Calculated properties

Formula  Space group  Theory  Remark  Alloy formation enthalpy from the I4mm parent compounds GaSnBi and SiSnBi [meV/atom]
Ga3SiSn4Bi4  Cm  MS-B86bl  doubtful: it includes the strain energy of another functional's geometry  5.014